{"compound": "triclinic YPd₄Au₇", "space_group": "#2", "method": "r2SCAN meta-GGA", "average volume per atom [Å^3/atom]": 17.2}
{"compound": "GdNbSiN4", "space_group": "Ama2", "method": "r²SCAN+rVV10", "average volume per atom [Å^3/atom]": 12.8}
{"compound": "monoclinic Sr₃Y₂Si₃", "space_group": "#7", "method": "r2SCAN meta-GGA", "average volume per atom [Å^3/atom]": 30.6}
{"compound": "monoclinic SrCuAsF₇", "space_group": "#14", "method": "r²SCAN+rVV10", "average volume per atom [Å^3/atom]": 14.8}
{"compound": "orthorhombic Sr₂ZnCoO₄", "space_group": "#26", "method": "r²SCAN+U", "average volume per atom [Å^3/atom]": 13.7}
{"compound": "chalcopyrite In₀.₅Al₀.₅As", "method": "r²SCAN+rVV10", "average volume per atom [Å^3/atom]": 25.2}
{"compound": "rhombohedral CoTcO₃", "space_group": "#148", "method": "r2SCAN meta-GGA", "average volume per atom [Å^3/atom]": 10.6}
{"compound": "monoclinic NpPd₂Sb", "space_group": "#11", "method": "r²SCAN+rVV10", "average volume per atom [Å^3/atom]": 20.3}
{"compound": "Ca2MnRuO6", "space_group": "P21/c", "method": "r2SCAN meta-GGA", "average volume per atom [Å^3/atom]": 10.9}
{"compound": "trigonal Cu₃Ge₂Sb₅", "space_group": "#143", "method": "r²SCAN+rVV10", "average volume per atom [Å^3/atom]": 23.9}
{"compound": "In2IrO5", "space_group": "Pc", "method": "r2SCAN meta-GGA", "average volume per atom [Å^3/atom]": 12.1}
{"compound": "trigonal InTiN₂", "space_group": "#143", "method": "r2SCAN meta-GGA", "average volume per atom [Å^3/atom]": 12.9}
{"compound": "orthorhombic TaRe₄C₅", "space_group": "#38", "method": "r2SCAN meta-GGA", "average volume per atom [Å^3/atom]": 10.2}
{"compound": "rhombohedral Ba₂LaBiNi₂Ru₂O₁₂", "space_group": "#148", "method": "r2SCAN meta-GGA", "average volume per atom [Å^3/atom]": 12.5}
{"compound": "Au6AlSi", "space_group": "C2", "method": "r2SCAN meta-GGA", "average volume per atom [Å^3/atom]": 17.5}
{"compound": "rhombohedral Zn₃Sn₃P₄", "space_group": "#160", "method": "r²SCAN+rVV10", "average volume per atom [Å^3/atom]": 20.9}